Simulation summary

Rb2KAu3Bi2 [R-3m], neutral interstitial Bi, 32-atom host supercell by r²SCAN -> largest displacement magnitude among host-lattice atoms 1.158 Å
Y4BiTe3 [I4/mmm], (100)-oriented surface, 6.1 Å slab by MACE-MPA-0 (machine-learned potential) -> surface formation energy 0.28 J/m^2
Cu2ZrS3, As on the S site (next to 2 Cu and 2 Zr) in a sheet, 1-in-18 replacement by HSE (remark: doubtful) -> work function Φ 6.09 eV
FrRb3Te2 [P-4m2], P on the Te site, 1-in-8 replacement by r2SCAN+rVV10 -> total magnetic moment per cell 1 μB, largest on-site spin moment 0.779 μB
Rb2PdF6 [Fm-3m], (111)-oriented surface, 9.9 Å slab by HSE -> mean distance to the closest neighbouring atom 2.152 Å, extent of the slab's atomic coordinates along the surface normal 7.248 Å, minimum interatomic distance 1.900 Å
Nb2W2Mo3 [C2/m], (100)-oriented surface, 5.0 Å slab by GGA-PBEsol -> surface formation energy 3.37 J/m^2
HgGa2Po4 [I-42m], (101)-oriented surface, 11.0 Å slab by GGA-PBEsol -> surface formation energy 0.35 J/m^2
ScRuSi [P-62m] by PET-OMat-S (machine-learned potential) -> volume per atom 15.6 Å³/atom
CdZn5SSe5 [P3m1], neutral Zn-site vacancy (site 5 of 5), 36-atom host supercell, chemical potentials taken from the elemental phases by PET-OMat-S (machine-learned potential) -> E_f 3.11 eV
CaTi2Ir3 [P4/mmm], neutral interstitial Ca, 54-atom host supercell by GGA-PBEsol (remark: doubtful) -> D(E) averaged from about 0.4 eV below to about 0.4 eV above EF 0.553 states/eV per atom
MgLaSn2 [I-42m], Cd on the Mg site, 1-in-8 replacement by GGA-PBEsol -> energy of substitution 0.28 eV
TiTa2Ru5Al2 [P4/mmm] by HSE -> bulk modulus B0 245 GPa
Hf3Mn2Pd [P4/mmm], (110)-oriented surface, 6.7 Å slab by GGA-PBEsol -> net spin moment 0.39 μB/atom
Al4N2PAs [P3m1], (11-20)-oriented surface, 5.3 Å slab by GGA-PBEsol -> electron affinity (EA) 3.91 eV
V2ZnN [R-3m], neutral V-on-Zn antisite, 28-atom cell, from the pure elements by PET-OMat-S (machine-learned potential) -> E_f 0.03 eV
Nb6WZn [I4/mmm], Ga substituting for Zn, 1 in 4 by GGA-PBEsol -> energy of substitution -0.66 eV